Compound  Space group  System  Functional  Mean distance to the nearest neighbour [Å]  Shortest distance from S to its first shell of neighbours [Å]  Longest distance from S to its first shell of neighbours [Å]
CdS  P42/mnm  -3.6% uniaxial strain along [110], other dimensions held  DFT-r2SCAN  2.486  2.480  2.560